First-principles data

According to RPBE on rescaled rev-vdW-DF2 geometries, W(110) with one W atom 4.4 Å below the surface replaced by Sc (remark: the same calculation in rev-vdW-DF2 missed its lab check on pure metals) has a ΔE_sub (Sc from Sc(s), W to W(s)) of 0.18 eV.
According to DFT-r2SCAN, H_i–O_i in zinc-blende Si0.5Ge0.5 (an ordered alloy, net spin 1 μB at charge 0 and 0 μB at charge -1) (remark: one charge is never the lowest (negative U); this method missed its lab check) has a charge-state transition level (0/-) referenced to the VBM of 0.25 eV and a charge-state transition level (0/-) under the CBM of 0.53 eV.
At the r2SCAN+rVV10 level, the reaction Si-O + CH3OH → Si-OCH3 + H-O of one molecule with one Si-O bond in amorphous Si28B6P4O75 (BPSG, 3 B : 2 P : 14 Si) (at the bond with the lowest transition state found) (remark: barely checked against measurements; the glass is a bond-switching model; probably about 0.2 eV too low, to judge by coupled cluster on molecules; a higher saddle may lie on the way) shows a barrier height from the molecule's lowest-energy configuration adjacent to the bond of 0.64 eV.
According to DD-PBE0 on HSE06 geometries, Sr on Hf's site next to interstitial Cu in monoclinic HfO2 [P21/c] (charge 0, spin 1/2, about C1 symmetry, nucleus: O with 1 Cu at 1.91 Å, 2 Hf at 2.04 to 2.14 Å and 1 Sr at 2.36 Å, 1.91 Å from the atom with the most spin) has an isotropic ¹⁷O HFCC of -39.3 MHz, an A_dip(¹⁷O) (A∥ = A_iso + 2A_dip) of -16.3 MHz, a CQ(¹⁷O) of -4.33 MHz and a N↑ − N↓ in the atom's Voronoi cell of 0.091 electrons.
According to DFT-HSE06, Ge_Al–Ge_Al in aluminum nitride (in its lowest form at each charge) (remark: the pair may not be bound; not checked against measurements) has a relaxation volume ΔV_rel of the +2 charge state, Fermi energy at the valence band edge of 1.7 Å3, a relaxation volume at charge +2, Fermi level at the bottom of the conduction band of 15.7 Å3, a dE_f/dε_∥ ((001) biaxial strain, tension positive, charge state +2, EF = E_VBM) of 189 meV/% and a slope of defect formation energy vs. tensile strain, uniaxial stress along [100], charge +2, Fermi level at the valence band edge of 67 meV/%.
According to DFT-PBEsol, the band of the bend of SiH bonded to three Si (4 modes per cell) beside the reacting site before the step Si2H6(g) → SiH3* + SiH3* (at two bonded surface atoms (bare Ge and bare Ge)) on Si(110) surface with all other sites capped by H (1.3 nm² cell) has an intensity-weighted mean harmonic frequency of 590 1/cm.
According to DFT-HSE06, Se on As's site next to interstitial H in zinc-blende GaAs [F-43m] (net spin 0 μB at charge +2 and 1 μB at charge +1, in a metastable form at charge +1) (remark: one charge is never the lowest (negative U); the pair isn't bound at some charges; such energies were too low in their lab check) has a vertical transition energy for radiative electron capture, initial charge state +2 of 0.08 eV, a vertical photoionisation energy for electron release from charge state +1 of 0.76 eV, an Eem for hole capture at q = +1 (vertical, if radiative) of 0.59 eV and a vertical optical ionization energy, hole to the valence band, initial charge state +2 of 1.27 eV.
At the rev-vdW-DF2 level, ligand loss from adsorbed Rh(cyclo[C(CHCH3)CHCHCHCH])(chd) to give Rh(chd)* and cyclo[C(CHCH3)CHCHCHCH]* on Rh(111) (chd: 1,3-cyclohexadiene) shows a Rh-C separation at the saddle point for the dissociating bond of 3.06 angstrom, a ν‡ (magnitude of the imaginary frequency, fixed slab) of 80 1/cm, a net adsorbate charge at the transition state from Bader analysis of -0.18 e and a zero-point energy correction to the forward activation energy of -0.02 eV.
According to r2SCAN+rVV10, a C atom (in a molecule with no bond to the surface; bonded to 3 H and Ga; C-Ga 1.88 Å) of intact adsorbed GaMe3 on clean β-Si3N4(10-10) slab (coverage 0.76 per nm²) (remark: partly dissociated, with a bond stretched by over 18%; at best metastable, as a reacted form is lower) has a min. C-H bond distance of 1.09 angstrom, a d_max(C–H) of 1.11 angstrom and a height h above the top non-H atom of the adsorbate-free slab of 2.7 angstrom.
At the DFT-r2SCAN level, an unbroken Si-O bond near the HfO2-on-Si(001) interface (0.4 Å into the Si from interface 1, the upper (001) face of Si against HfO2, total charge 0, reaction: Si-O + H2 → Si-H + H-O) (remark: one path at one site in one model; not checked against measurements) shows a forward reaction barrier of 2.14 eV, a backward barrier of 0.11 eV and an energy of the final state relative to the initial state of 2.03 eV.
According to HSE06 ΔSCF on r2SCAN+rVV10 geometries, a Cl atom (bonded to Mo; Cl-Mo 2.32 Å) of intact adsorbed MoO2Cl2 on GaN(10-10), with one NH2 on each top Ga and one H on each top N (coverage 1.01 per nm²) (remark: not checked against measurements) has a chemical shift ΔEb of the chlorine 2p3/2 binding energy relative to chlorine bonded to molybdenum in MoO2Cl2 vapour of -3.93 eV.
At the DFT-r2SCAN level, an O atom (bonded to 2 Ga and 1 Zn; 3.69 Å from the defect) at interstitial H (charge +1; as a hydroxyl; nearest metals Zn at 2.5 Å, Zn at 2.6 Å, Zn at 2.6 Å, Zn at 2.7 Å and Zn at 2.7 Å) in amorphous ternary oxide containing gallium and zinc in a mole ratio of 1 to 5 (remark: such values missed their lab check; a learned potential made the glass; includes a lasting rearrangement of the glass) shows a C_Q(¹⁷O) of 4.99 MHz and a quadrupole asymmetry parameter η of 0.86.
At the ωB97X-D3(BJ) level, gaseous Co(acac)(C2H4) (name: (acetylacetonato)(ethylene)cobalt) shows a ZPVE of 4.541 eV.
According to DD-PBE0 on HSE06 geometries, an Ag_Si center in 4H-silicon carbide (4H polytype, charge 0, spin 3/2, on the hexagonal site of Si, about C3v symmetry, nucleus: C with 4 Si at 1.88 Å, 4.77 Å from the atom with the most spin, mean of 6 alike) has a ¹³C isotropic hyperfine parameter a_iso of 4.09 MHz, an anisotropic ¹³C HFC A_aniso (A∥ = A_iso + 2A_aniso) of 1.23 MHz and a N↑ − N↓ in the atom's Voronoi cell of 0.033 electrons.
At the DD-RSH-CAM level, a Ru_Ga center in ordered Ga0.875Al0.125As [F-43m, #216] (an ordered alloy, on the 4a site with 4 As neighbours at a mean 2.46 Å) (remark: spin-orbit coupling matters here, and is left out; less sure for a partly filled d or f shell) shows a charge-state transition level (+/0) referenced to the VBM of 0.69 eV and a charge-state transition level (+/0) under the CBM of 1.02 eV.
According to harmonic transition-state theory on optB88-vdW//rev-vdW-DF2, the reaction Ru(chd)(CO)3* → Ru(chd)(CO)2* + CO* on Ru(10-15) precovered with 5.9 CO per nm² (1.69 nm² cell, chd: 1,3-cyclohexadiene) (remark: the same calculation in rev-vdW-DF2 missed its lab check on clean surfaces' barriers; may be too fast, as any rise to the separated fragments isn't counted) has a log10 of the rate constant of the forward reaction in s⁻¹ at 200 °C of 11.5, a log10 of the rate constant of the forward reaction in s⁻¹ at 300 °C of 11.8 and a log10 of the rate constant of the forward reaction in s⁻¹ at 400 °C of 12.0.
According to r2SCAN+rVV10, vacancy-compensated Ba-doped Pca2₁ Hf0.5Zr0.5O2, Ba on 3.12% of cation sites and vacancies on 1.56% of O sites ((111) film at 0% biaxial strain, one quasi-random Zr16Hf15BaO63 cell, uniform polarization reversal with oxygen crossing the cation planes, through Pbcm) has an average anion displacement relative to the cations of 0.671 angstrom and an effective charge per anion over the polarization reversal path of -2.04 e.
According to r2SCAN+rVV10//rev-vdW-DF2, CH3CH(CH3)OH adsorbed on Ir(111) with a precoverage of 2.9 PF3 nm⁻² (1.03 nm² cell) (remark: the same calculation in rev-vdW-DF2 missed its lab check on clean surfaces) has an energy of adsorption (negative = exothermic) of -1.12 eV and a shift in adsorption energy vs. the clean surface (positive if weaker) of -0.03 eV.
According to DFT-PBEsol, diffusion of the interstitial N along the Σ5 (310)[001] symmetric tilt grain boundary in CsCl-type RuAl (remark: not checked against measurements) has a migration energy along [001] of 0.88 eV, a migration energy along [1-30] of 2.07 eV, a minimum migration barrier over directions, relative to the bulk value of -0.92 eV and a migration barrier in the easiest direction minus the bulk's, plus the segregation energy of -1.61 eV.
At the HSE06 (relaxed in HSE06) level, interstitial O in non-crystalline In-Zn oxide of metal ratio In:Zn = 5:1 (at a site where it rests at charge 0 as a peroxide ion, with O bonded to Zn at 1.95 Å, In at 2.36 Å, and O bonded to Zn at 2.12 Å, In at 2.15 Å) (remark: a learned potential made the glass; not checked against measurements, and a related check on crystals missed; one site in one model; includes a lasting rearrangement of the glass) shows a charge-state transition level (0/-) under the CBM of -0.08 eV, a charge-state transition level (-/2-) under the CBM of 0.98 eV and a charge-state transition level (-/2-) referenced to the VBM of 1.00 eV.
At the PBEsol on r2SCAN+rVV10 geometries level, a free-standing (001) film of 6 cation layers cut from polar orthorhombic (Pca21) Hf0.5Zr0.5O2 (polar axis c, Hf and Zr in alternate planes, 1×2 cell, with 2 × (OH⁻ added on the positive face and H⁺ added on the negative face), doped with 2 Ga for Hf and 1 O vacancy per 53 Å² cell, dopants in the middle layers) (remark: not checked against measurements; the doped film is only metastable; includes a lasting rearrangement of the host; includes a rearrangement of a face; sensitive to the arrangement of H; its sign can depend on which middle layer the dopants took) shows a change in vacuum-level discontinuity on dopant incorporation (surface with positive polarization charge minus surface with negative polarization charge) of -1.04 eV.
At the DFT-HSE06 level, Ga_Hf–W_Hf in ordered Hf0.5Zr0.5O2 [Pc, #7] (polar orthorhombic phase, Hf and Zr in alternate (001) planes, charge 0, spin 1/2, about C1 symmetry, nucleus: W with 7 O at 1.89 to 2.28 Å, part of the defect and with the most spin) (remark: transition-metal guests' couplings missed their lab check; much of the isotropic part may be the PAW potential's error; the PAW potential made test molecules' isotropic parts too large; the orbital term is left out, and may be large; the isotropic part lacks core polarization; in a test radical the isotropic part was over 25% off the all-electron value) shows a principal ¹⁸³W hyperfine coupling constant (smallest in magnitude) of -134 MHz, a ¹⁸³W hyperfine tensor principal value of intermediate magnitude of -152 MHz and a largest-magnitude principal value of the ¹⁸³W hyperfine tensor of -250 MHz.
According to rev-vdW-DF2, the band of the Si-O stretch of OH bonded to Si (mixed with the bend of OH bonded to Si; motion of the slab's own bonds; the higher in wavenumber of 2 such; 2 modes per cell) at the reacting site before the step O-H* + Hf(MeCp)2Me(OMe) → O-Hf(MeCp)2Me* + MeOH on α-cristobalite SiO2(101) with a single-silanol density of 4.9 nm⁻² (1.6 nm² cell) (remark: such values missed their lab check in r2SCAN+rVV10) has an intensity-weighted mean harmonic frequency of 939 1/cm.
According to r2SCAN+rVV10, the reaction Mg(acnac)* + F* → Mg vacancy + MgF(acnac)(g) (acnac = 4-iminopent-2-en-2-olate) at a top Mg atom (originally bonded to 5 F) on (110) surface of MgF2 (1.58 nm² cell) (remark: not checked against measurements) has a desorption energy of the etching product of 5.69 eV.
According to DFT-r2SCAN, Mg at the coincidence interface of Mo(110) with Ti(0001) (most stable site, one solute atom per 1.05 nm², matched at 15:14 surface cells, rotated by 0.4°, Ti strained by 1.4% and -0.6%) (remark: an idealized interface, with no sites tried inside the Ti; the partner has distorted; a lower, rearranged form isn't counted) has a closest Mg-Mo separation at the solute atom of 2.78 angstrom, a closest Mg-Ti separation at the solute atom of 2.84 angstrom and a V_Voronoi of the Mg solute of 17.1 Å3.
According to DFT-PBEsol, the band of the symmetric C-H stretch of CH2 bonded to C and N (the higher in wavenumber of 2 such; 2 modes per cell) at the reacting site after the step Hf(NEtMe)4 → Hf(NEtMe)3* + NEtMe* on adsorbate-free Ge(100) with tilted dimers in a p(2×2) arrangement (1.3 nm² cell) (remark: another conformer than in r2SCAN+rVV10; the product may have lower forms) has an intensity-weighted mean harmonic frequency of 2897 1/cm.
According to dielectric-dependent r2SCAN hybrid on r2SCAN geometries, Al on Cd's site at the Te core of the Frank partial of interstitial type in cadmium telluride [F-43m, #216] (Burgers vector 1/3⟨111⟩, line along ⟨110⟩, fault plane (111), lowest core structure found, one defect per 18.5 Å of line) (remark: the same calculation in r2SCAN missed its lab check in Si; includes the potential of a charged line, which depends on the cell) has a dislocation binding energy of the defect with charge +1, positive if attractive of 0.41 eV.
According to DFT-HSE06, Zn_Al near the a-Al2O3/a-In3GaZn2O8 interface (0.7 Å into the amorphous Al2O3 from interface 2, at a site bonded to 5 O) (remark: one site in one model; the glass itself may hold the carrier; this method missed its lab check) has a 0/-1 CTL referenced to the VBM of amorphous In3GaZn2O8 of 0.18 eV, a trap depth below the conduction band of amorphous In3GaZn2O8, 0/-1 transition of 2.08 eV, a 0/-1 CTL referenced to the VBM of amorphous Al2O3 of 0.66 eV and a trap depth below the conduction band of amorphous Al2O3, 0/-1 transition of 4.78 eV.
According to DLPNO-CCSD(T)/CBS//B3LYP-D4 plus ωB97M-V/SMD solvation, NH2O⁻-induced splitting of GeH3-SiH3 (SiGe model cluster) at its Ge–Si bond under aqueous conditions (3 further explicit waters, etchant at 1 mol/L, direct path with no adduct) (remark: this method missed its lab check; ωB97M-V's barriers for Ge and SiGe are far above those from measured etch rates) has a ΔG‡ at 25 °C (maximum rise in G from the reactants or any prior minimum) of 130.5 kJ mol⁻¹ and a log10 of the per-bond transition state theory rate in s⁻¹ at 25 °C in 1 M etchant of -10.1.
At the HSE06 on r2SCAN geometries level, an O atom (bonded to 3 Ga; 3.38 Å from the defect) at interstitial H (charge -1; as a hydroxyl; nearest metals Ga at 2.5 Å, Zn at 2.5 Å, Ga at 2.6 Å, Ga at 2.7 Å and Ga at 2.9 Å) in amorphous ternary oxide containing gallium and zinc in a mole ratio of 5 to 1 (remark: such values missed their lab check; a learned potential made the glass; metals trap two of the electrons) shows a C_Q(¹⁷O) of 6.35 MHz.
At the DFT-r2SCAN level, vacancy-mediated Mg diffusion in tungsten semicarbide [P-31m, #162] (on W's site, paired with a vacancy of W) (remark: not checked against measurements) shows a solute–vacancy binding enthalpy at 0 K (positive when the pair is bound) of 0.08 eV.
At the optB88-vdW//rev-vdW-DF2 level, the reaction SiCH3* + H* → CH4* + Si* on Si/Ti-terminated Ti5Si3(0001) (remark: not checked against measurements; the program warned about an electronic state) shows a ΔrE for separately adsorbed species of 1.25 eV.